Calculated properties

When Sn₄RuLi [I4/mcm] (crystal structure from r2SCAN) is calculated with r²SCAN + Boltzmann transport with a constant relaxation time (remark: this method missed its lab check on Hall coefficients for a constant mean free path; so anisotropic that a polycrystal's value can lie far from the mean), the ordinary weak-field Hall coefficient at 295 K (negative if electron-like) (field along a) is 5.37 ×10⁻¹⁰ m³/C, the ordinary weak-field Hall coefficient at 295 K (negative if electron-like) (field along c) is 14.1 ×10⁻¹⁰ m³/C and the ordinary weak-field Hall coefficient at 295 K (negative if electron-like) (averaged over directions) is 8.27 ×10⁻¹⁰ m³/C. When the aqueous conversion of [MoO(HO2)(O2)2(H2O)]⁻ (roughly pentagonal bipyramidal, singlet, ligand bound by 5 O, protonated at O) to [MoO(H2O2)(O2)2(OH)]⁻ (pentagonal bipyramidal, singlet, ligand bound by 4 O and 1 OH, protonated at O and coordinated O) (balanced by liquid water; ligand, in any protonation state: peroxide) is calculated with PBE0-D3(BJ)/SMD//B3LYP-D4 with no outer waters (remark: not checked against measurements), the standard Gibbs energy change at 25 °C is 4.8 kJ/mol. We ran r²SCAN ΔSCF on r²SCAN+rVV10 geometries on a C atom (bonded to 3 H and C; 6.5 Å above the adsorbate-free surface's top heavy atom) of intact adsorbed Si(OEt)4 on bare Rh(111) (coverage 1.01 per nm²) (remark: its lab check passed, but had no case like this; the hole is probably overscreened in this small cell; a charge-transfer final state, so the main line may lie higher) and found that its core-level C 1s binding energy (from the Fermi level, calibrated to one measured line) is 286.69 eV. When the reaction O-GaMe2* + NH3 → O-GaMe(NH2)* + CH4 (co-reactant's ligand exchange; following O-H* + GaMe3 → O-GaMe2* + CH4; the grafted Ga is bonded to one O and one OH of the surface) on hydroxylated (101) surface of α-cristobalite SiO₂, 4.9 OH nm⁻², all single silanols (1.63 nm² surface cell) is calculated with transition-state theory on rev-vdW-DF2//r²SCAN+rVV10 (remark: r2SCAN+rVV10 missed its lab check on barriers), the log10 of the rate of crossing the barrier in s⁻¹ (from the gas at 1 Torr, per free site, 200 °C) is -1.3, the log10 of the rate of crossing the barrier in s⁻¹ (from the gas at 1 Torr, per free site, 300 °C) is -0.8, the log10 of the rate of crossing the barrier in s⁻¹ (from the gas at 1 Torr, per free site, 400 °C) is -0.4, the log10 of the rate constant of crossing the barrier in s⁻¹ (from the adsorbed state, 100 °C) is -3.9, the log10 of the rate constant of crossing the barrier in s⁻¹ (from the adsorbed state, 200 °C) is -0.7 and the log10 of the rate constant of crossing the barrier in s⁻¹ (from the adsorbed state, 300 °C) is 1.3.